* Pd₂CoCs₂S₄ (Fmmm): r2SCAN+rVV10 ΔH_f -0.87 eV/atom
* CsAsP2Se7 (C2): r2SCAN+rVV10 ΔH_f -0.36 eV/atom
* Co₅Y₈ (P2₁/c): r2SCAN ΔH_f -0.05 eV/atom
* Y5CuBi3 (P-62m): r2SCAN+rVV10 ΔH_f -0.79 eV/atom